Simulation summary

hydroxylated (0001) surface of wurtzite-type ZnO, bearing 5.6 bridging OH groups per square nanometre, reaction OH* + aniline → NHPh* + H2O (surface group's replacement), in-plane supercell area 1.08 nm² | HSE06-D3(BJ)//r2SCAN+rVV10 (remark: not checked against measurements; a more strongly bound state lies off this path; the polar slab has an unscreened field) | E_ads of the unreacted molecule (negative = bound) -1.71 eV
a-InGaO (In:Ga = 1:2), O atom (bonded to 2 In and 2 Ga at 1.92 to 2.32 Å), no defects, quench #2 | r2SCAN with semicore states (remark: such values missed their lab check; a learned potential made the glass) | ¹⁷O quadrupolar coupling constant C_Q 3.35 MHz